DFT results

[rev-vdW-DF2] H2* → 2 H* on C2H5-precovered Ru(0001) (3.9 C2H5/nm²), A = 1.02 nm² (remark: this method missed its lab check on clean surfaces' barriers; an adsorbed state may be short-lived): activation energy from the adsorbed reactant = 0.22 eV
[optB88-vdW//rev-vdW-DF2] Mo(321): C2H2* → 2 CH* (remark: the same calculation in rev-vdW-DF2 missed its lab check): activation energy from the adsorbed reactant = 1.31 eV, apparent activation energy relative to the gas-phase reactant = -2.37 eV
[rev-vdW-DF2] splitting of an adsorbed H2 molecule into 2 H adatoms on Cl-precovered Rh(111), Cl coverage 7.0 nm⁻², A = 1.01 nm² (remark: this method missed its lab check on clean surfaces' barriers): activation energy from the adsorbed reactant = 0.19 eV, reverse activation energy relative to the separately adsorbed products = 0.65 eV, apparent activation energy relative to the gas-phase reactant = 0.17 eV
[optB88-vdW//rev-vdW-DF2] decomposition of adsorbed HCOOH to adsorbed HCO and adsorbed OH on Ir(111) with 11.6 preadsorbed F atoms per nm², A = 1.03 nm² (remark: the same calculation in rev-vdW-DF2 missed its lab check on clean surfaces' barriers): activation energy from the adsorbed reactant = 0.72 eV, reverse activation energy relative to the separately adsorbed products = 0.36 eV, change in transition-state energy from the clean surface, with both energies relative to the gas = -0.72 eV
[RPBE//rev-vdW-DF2] decomposition of adsorbed SiF2CH3 to adsorbed CH3 and adsorbed SiF2 on the W(110) surface: activation energy from the adsorbed reactant = 0.80 eV